Calculated properties

crystal  symmetry  method  resistivity times mean free path along worst axis [×10⁻¹⁶ Ω m²]  spin polarisation of current [%]
La$_{4}$IrIn  C2/c  r²SCAN  43.9  9